Computed values

## SrCaAl4O8 in Imm2
DFT (r2SCAN) results
Al rms displacement from equilibrium along a, ⟨u_a²⟩^(1/2), at 298 K: 0.074 Å
u_rms(Al) along b at 298 K: 0.068 Å
298 K rms displacement ⟨u_c²⟩^(1/2) of aluminum atoms: 0.070 Å
O rms displacement from equilibrium along a, ⟨u_a²⟩^(1/2), at 298 K: 0.098 Å
u_rms(O) along b at 298 K: 0.094 Å
298 K rms displacement ⟨u_c²⟩^(1/2) of oxygen atoms: 0.090 Å

## Cs3MnBr5 in I4/mcm
r2SCAN+U+rVV10 results
298 K rms displacement ⟨u_c²⟩^(1/2) of cesium atoms: 0.184 Å
298 K rms displacement ⟨u_⊥c²⟩^(1/2) of cesium atoms: 0.168 Å
298 K rms displacement ⟨u_c²⟩^(1/2) of manganese atoms: 0.138 Å
298 K rms displacement ⟨u_⊥c²⟩^(1/2) of manganese atoms: 0.168 Å
298 K rms displacement ⟨u_c²⟩^(1/2) of bromine atoms: 0.187 Å
298 K rms displacement ⟨u_⊥c²⟩^(1/2) of bromine atoms: 0.187 Å